{"compound": "4H-SiC", "space_group": "P6_3mc", "system": "vacancy–O defect pair (VSi–OC), 4H polytype, charge 0, spin 1, on the hexagonal site of C and the quasi-cubic site of Si, about Cs symmetry, nucleus: Si with 4 C at 1.82 to 1.92 Å, 3.67 Å from the atom with the most spin", "method": "DD-PBE0 on HSE06 geometries", "net spin on the atom (in its Voronoi cell) [electrons]": 0.002}
{"compound": "monoclinic HfO2", "system": "F–N defect pair (F_i–N_O), charge -1, spin 1/2, on the O site with 3 Hf at a mean 2.08 Å, about C1 symmetry, nucleus: Hf with 6 O at 2.07 to 2.31 Å, 1 N at 2.10 Å and 1 F at 2.25 Å, 2.1 Å from the atom with the most spin", "method": "PBEsol on HSE06 geometries", "remark": "this charge is never the stable one", "net spin on the atom (in its Voronoi cell) [electrons]": 0.008}
{"compound": "c-Si", "system": "Co–Al defect pair (Co_i–Al_Si), charge 0, spin 1, about C3v symmetry, nucleus: Si with 4 Si at 2.36 to 2.39 Å and 1 Co at 2.77 Å, 2.77 Å from the atom with the most spin, mean of 3 alike", "method": "HSE06", "net spin on the atom (in its Voronoi cell) [electrons]": -0.006, "net s spin on the atom (in its PAW sphere) [electrons]": 0.002, "net p spin on the atom (in its PAW sphere) [electrons]": -0.005, "net d spin on the atom (in its PAW sphere) [electrons]": 0.002}
{"compound": "beta-Si3N4", "space_group": "P63/m", "system": "C on N's site next to a vacancy of N, charge +1, spin 1/2, on the N site with 3 Si at a mean 1.74 Å and the N site with 3 Si at a mean 1.74 Å, about C1 symmetry, nucleus: Si with 3 N at 1.73 to 1.75 Å and 1 C at 1.82 Å, 1.82 Å from the atom with the most spin", "method": "PBEsol on HSE06 geometries", "remark": "this charge is never the stable one", "net spin on the atom (in its Voronoi cell) [electrons]": 0.019}
{"compound": "quartz (SiO2)", "space_group": "P3_221", "system": "interstitial H (H_i), charge 0, spin 1/2, about C2 symmetry, nucleus: Si with 4 O at 1.61 Å, 3.62 Å from the atom with the most spin, mean of 2 alike", "method": "DD-PBE0 on HSE06 geometries", "remark": "this charge is never the stable one", "net spin on the atom (in its Voronoi cell) [electrons]": 0.002}
{"compound": "hexagonal La2O3", "space_group": "P-3m1", "system": "vacant La site (VLa), charge -2, spin 1/2, about Cs symmetry, nucleus: La with 7 O at 2.30 to 2.96 Å, 2.86 Å from the atom with the most spin, mean of 2 alike", "method": "r²SCAN on HSE06 geometries", "remark": "this charge is never the stable one; the state is in doubt", "net spin on the atom (in its Voronoi cell) [electrons]": -0.007}